{"compound": "MgCdSe2", "space_group": "R3m, rhombohedral", "method": "r²SCAN", "ordinary refractive index": 2.288, "refractive index for polarisation parallel to the c-axis": 2.271}
{"compound": "YAuSe2", "space_group": "Pmn2_1, orthorhombic", "method": "r²SCAN", "refractive index for light polarized along the a axis": 2.782, "n_b": 3.062, "refractive index for polarisation parallel to the c-axis": 2.911}
{"compound": "MgSc2SnO6", "space_group": "R3, rhombohedral", "method": "r²SCAN", "ordinary refractive index": 2.014, "refractive index for polarisation parallel to the c-axis": 1.961}
{"compound": "wurtz-stannite Li2CdSnS4", "method": "r²SCAN", "refractive index for light polarized along the a axis": 2.177, "n_b": 2.081, "refractive index for polarisation parallel to the c-axis": 2.158}
{"compound": "CdZnSe2", "space_group": "Pmn2_1, orthorhombic", "method": "r²SCAN", "refractive index for light polarized along the a axis": 2.510, "n_b": 2.539, "refractive index for polarisation parallel to the c-axis": 2.528}
{"compound": "ZnAlPS", "space_group": "R3m", "method": "r²SCAN", "ordinary refractive index": 2.515, "refractive index for polarisation parallel to the c-axis": 2.521}
{"compound": "Ca2MgSbAs", "space_group": "Cmc2_1, orthorhombic", "method": "r²SCAN", "refractive index for light polarized along the a axis": 2.907, "n_b": 2.906, "refractive index for polarisation parallel to the c-axis": 2.888}
{"compound": "Cu2MgSiS4", "space_group": "I-42m", "method": "r²SCAN", "ordinary refractive index": 2.432, "refractive index for polarisation parallel to the c-axis": 2.520}
{"compound": "Be2PN3", "space_group": "Cmc2_1, orthorhombic", "method": "r²SCAN", "refractive index for light polarized along the a axis": 2.076, "n_b": 2.063, "refractive index for polarisation parallel to the c-axis": 2.114}
{"compound": "Zn2WMoN4", "space_group": "P-6m2, hexagonal", "method": "r²SCAN", "ordinary refractive index": 3.817, "refractive index for polarisation parallel to the c-axis": 3.007}
{"compound": "HgAsP", "space_group": "P3m1", "method": "r²SCAN", "ordinary refractive index": 3.893, "refractive index for polarisation parallel to the c-axis": 3.261}
{"compound": "Ca4GeSe5", "space_group": "I4", "method": "r2SCAN and r2SCAN+rVV10", "ordinary refractive index": 2.537, "refractive index for polarisation parallel to the c-axis": 2.540}
{"compound": "WMo3Se2S6", "space_group": "P-6m2, hexagonal", "method": "r²SCAN", "ordinary refractive index": 3.845, "refractive index for polarisation parallel to the c-axis": 2.442}
{"compound": "Sr2CdAs2", "space_group": "Cmc21", "method": "r2SCAN and r2SCAN+rVV10", "refractive index for light polarized along the a axis": 2.993, "n_b": 2.970, "refractive index for polarisation parallel to the c-axis": 2.949}
{"compound": "SiPN3", "space_group": "P2_1, monoclinic", "method": "r²SCAN", "n for E ∥ (θ = 89° from z, φ = 180° from x)": 1.929, "n_b": 1.973, "n for E ∥ (θ = 1° from z, φ = 0° from x)": 2.048}
{"compound": "Be2SnGeP4", "space_group": "I-4, tetragonal", "method": "r²SCAN", "ordinary refractive index": 3.138, "refractive index for polarisation parallel to the c-axis": 3.088}